Q: What does DFT (r2SCAN) give for SbAsTa2O8 in P1?
A: The volume per atom is 13.3 Å3/atom.